DFT results

Task: estimate the r2SCAN meta-GGA result for sulfur impurity at the CSL Σ3 (111)[1-10] symmetric tilt boundary in face-centred cubic copper (most favorable interstitial site, 1 solute per 0.66 nm² of boundary) (remark: this method missed its lab check).
Answer: E_seg vs. substitutional solute in bulk Cu (E_seg < 0: segregation favored) 1.87 eV